First-principles data

| compound | space group | system | functional | remark | surface energy [J/m2] |
|---|---|---|---|---|---|
| BeCdSe2 | I-42d, tetragonal | (110)-oriented surface, 4.0 Å film | LDA | doubtful: it includes the strain energy of another functional's geometry | 0.58 |